Q: What does r²SCAN give for orthorhombic YNiGe3 (yttrium nickel germanide) in No. 65?
A: The bulk modulus K is 107 GPa.